Simulation summary

Task: estimate the PBE+D3(BJ) result for a sheet of InGaO2 [R3m] (1 layer).
Answer: hole effective mass (harmonic mean over directions) 2.664 m_0

Q: What does r²SCAN+D3(BJ)-ATM give for TiSiN₂O [P2₁, no. 4] (remark: doubtful)?
A: The hole effective mass (harmonic mean over directions) is 3.208 m_0.

Q: What does RPBE give for a sheet of MoSeTe [P-3m1] (2 layers)?
A: The hole effective mass (harmonic mean over directions) is 0.697 m_0.

Q: What does r²SCAN+D4 give for a sheet of 4H-CdI2 [P63mc] (3 layers)?
A: The hole effective mass (harmonic mean over directions) is 0.763 m_0.

Q: What does PBEsol give for Lu2O3 [R-3c]?
A: The hole effective mass (harmonic mean over directions) is 1.386 m_0 and the highest Gamma-point phonon wavenumber of the calculated cell is 602.8 1/cm.

Task: estimate the LDA result for Na₂Se₂S [Cmc2₁, no. 36].
Answer: hole effective mass (harmonic mean over directions) 0.319 m_0 and mixing energy relative to Na₂S₃ and Na₂Se₃ in the Cmc21 structure 38.82 meV atom⁻¹

Q: What does rev-vdW-DF2 give for a sheet of PbSe [Cmcm] (1 layer)?
A: The hole effective mass (harmonic mean over directions) is 0.131 m_0.

Task: estimate the rev-vdW-DF2 result for a sheet of WMoS2Te2 [Cm] (1 layer).
Answer: hole effective mass (harmonic mean over directions) 0.579 m_0

Q: What does r²SCAN+rVV10 give for W₂TeSSe₂ [Pm, no. 6]?
A: The hole effective mass (harmonic mean over directions) is 0.891 m_0 and the mixing energy relative to WSSe and WTeSe in the Pm structure is 13.98 meV atom⁻¹.

Task: estimate the PBEsol result for Al4PAs3 [I-42m].
Answer: hole effective mass (harmonic mean over directions) 0.259 m_0, Hill shear modulus 40.89 GPa, Young's modulus (Voigt–Reuss–Hill average) 104.0 GPa, second-order elastic constant C11 112.6 GPa, second-order elastic constant C12 57.38 GPa and second-order elastic constant C13 57.41 GPa

Q: What does PBEsol give for La₃YAl₄O₁₂ (lanthanum yttrium aluminum oxide) [Im-3m, no. 229] (remark: doubtful)?
A: The hole effective mass (harmonic mean over directions) is 0.848 m_0.

Task: estimate the revTPSS result for Pb₂SnGeCl₈ [Pm, no. 6].
Answer: hole effective mass (harmonic mean over directions) 2.401 m_0

Task: estimate the PBE result for Y₂Ni₂BiSb (yttrium nickel bismuth antimonide) [R3m, no. 160] (remark: doubtful: the gap is so narrow that the bands may be inverted).
Answer: hole effective mass (harmonic mean over directions) 0.204 m_0

Q: What does WC give for Sc₃B₂Al₃N₈ [Pm, no. 6]?
A: The hole effective mass (harmonic mean over directions) is 1.449 m_0.

Task: estimate the revTPSS result for SnSiGe2O8 [P2/m].
Answer: hole effective mass (harmonic mean over directions) 1.413 m_0

Task: estimate the PBEsol+D3(BJ) result for a sheet of 4H-PbI2 [P63mc] (1 layer).
Answer: hole effective mass (harmonic mean over directions) 1.326 m_0